1. alpha-plumbic oxide (space group Pbcn): G0W0 from HSE06 with spin-orbit coupling E$_{inv}$ (G0W0, negative for inverted bands) 0.38 eV, energy margin of the topological classification (G0W0) 0.38 eV, lasting inversion energy from one-shot GW 0.38 eV